DFT results

With r²SCAN, we obtain for Ba2 Ir1 O4 [C2/c] a volume of 16.1 Å³/atom.
With r²SCAN, we obtain for F7 Ga1 Sn1 [Imma] a bulk modulus of 33 GPa.
With r²SCAN, we obtain for C14 Sc3 Ti13 [Pm-3m] a net magnetic moment of 0.00 μB/atom.
Calculations on Ca1 Y1 Zn4 [Imm2] with r²SCAN yield a formation energy of -0.38 eV/atom.